HSEsol run on PtNi3Mn [I4mm, #107], cell parameters taken from MnNi3Co finished: electronic density of states near the Fermi level (within about 0.2 eV) = 0.227 states/eV per atom, spin polarization P close to the Fermi level = -12.35 %, maximum atom-resolved spin moment = 3.780 μB
MACE-MPA-0 (machine-learned potential) run on Ta2FeKO6 [Fm-3m, #225] (remark: not the ground state) finished: Voigt–Reuss–Hill shear modulus = 92.42 GPa, Hill Young's modulus E_H = 238.0 GPa, stiffness matrix element C11 = 377.9 GPa, stiffness matrix element C12 = 91.39 GPa, stiffness matrix element C44 = 68.40 GPa, Voigt-Reuss-Hill Poisson ratio ν_VRH = 0.288
DFT (PBEsol) run on V2Nb3Te4 [Cm, #8] finished: volumetric mass density = 8.118 g/cm³, average nearest-neighbor distance = 2.707 Å, cell parameter a = 14.28 Å, length of lattice vector b = 3.572 Å, unit-cell parameter c = 10.07 Å, β angle of the conventional unit cell = 134.8 degrees
HSE06+D3 run on ScOI (scandium oxyiodide) [C2/m, #12], -2% (100) biaxial strain finished: volume = 22.1 Å³/atom
HSE06+D3 run on Sc5BiSe6Te3 [P3m1, #156] finished: calculated minimum direct band gap = 1.921 eV
mBEEF run on HfZr2TiN2 [Amm2] finished: formation energy from the elements = -1.31 eV per atom
HSE06+D3 run on C7H16F3NO3S [P-1, #2], at 0.5 GPa finished: calculated E_gap = 8.04 eV
optB88-vdW run on Pb2NiCoZr2 [P-4m2, #115] finished: electronic density of states near the Fermi level (within about 0.2 eV) = 0.981 states/eV per atom, spin polarization P close to the Fermi level = -42.14 %, maximum atom-resolved spin moment = 0.558 μB
PET-OMat-S (machine-learned potential) run on Al3Ni5 [Cmmm, #65] finished: volume = 11.6 Å³/atom
PBE0 run on Pb4CdSe3Te2 [R-3m] finished: calculated minimum direct band gap = 1.671 eV
hybrid DFT (HSE06) run on AcLi3As2 [P-3m1, #164] finished: calculated E_gap = 1.10 eV
hybrid DFT (HSE06) run on Sn8Au2Pd3Ag [Pm, #6] finished: volume = 22.4 Å³/atom
HISS run on AuScHg [Cmcm, #63] finished: volume = 19.8 Å³/atom
DFT (r2SCAN) run on CdSnS2 [P-3m1, #164] finished: softest optical mode frequency at q = 0 (negative if unstable) = 31.89 cm^-1
vdW-DF3-opt2 run on Pd4Pt3Ge4 [P3m1, #156] finished: electronic density of states near the Fermi level (within about 0.4 eV) = 0.299 states/eV per atom
HSE12s run on Pd3Au2Ga2 [C2/m] finished: electronic density of states near the Fermi level (within about 0.2 eV) = 0.271 states/eV per atom
DFT (LDA) run on HgIrF6 [R-3] (remark: doubtful: the smearing may have much effect on the result) finished: net magnetization = 0.11 μB/atom
hybrid DFT (HSE06) run on CrRbS2O8 [P-3, #147], +3.6% [0001]/[1-100] shear strain (remark: doubtful) finished: average electron effective mass = 7.07 m₀
HISS run on CuAg7 [Cmmm, #65] finished: volume = 17.1 Å³/atom
HSE06+D3 run on Sc2Sb2Se3Te3 [Pm, #6], at 2 GPa finished: calculated E_gap = 0.57 eV
LAK run on YGaIn4N6 [P3, #143] finished: reciprocal of the direction-averaged inverse hole effective mass = 0.495 m₀
hybrid DFT (HSE06) run on SiMnSe4 [C2/m, #12] finished: net magnetization = 0.50 μB/atom
DFT (PBEsol) run on Ru2LuGeSi [I4mm, #107] finished: electronic density of states near the Fermi level (within about 0.2 eV) = 0.540 states/eV per atom
DFT (PBEsol) run on HgAsP [P3m1, #156] finished: volume = 23.1 Å³/atom